{"compound": "PbTa3S6", "space_group": "P63/mcm", "system": "Nb substituting for Ta (NbTa) (site 1 of 2), site fraction 1/12", "method": "HSE", "remark": "doubtful: it includes the strain energy of another functional's geometry", "substitution energy [eV]": -0.12}
{"compound": "HgZnSe2", "space_group": "I-42d", "method": "GGA-PBEsol", "elastic stiffness constant C44 [GPa]": 28.88, "VRH Poisson's ratio": 0.341, "polycrystalline longitudinal sound velocity [km s⁻¹]": 3.501, "transverse elastic wave velocity in the polycrystal [km s⁻¹]": 1.718, "θ_D^el [K]": 195.6}
{"compound": "K3CrH6", "space_group": "Fm-3m", "method": "HSE", "calculated largest eigenvalue gap in the neighborhood of the Fermi level [eV]": 4.733, "calculated HOMO-LUMO gap [eV]": 4.733, "maximum spin magnetic moment on a single atom [μB]": 2.384}
{"compound": "InAgMg2S4", "space_group": "I-42m", "system": "Bi substituting for S (BiS), 25% Bi doping", "method": "HSE", "calculated largest eigenvalue gap in the neighborhood of the Fermi level [eV]": 0.365, "calculated HOMO-LUMO gap [eV]": 0.000}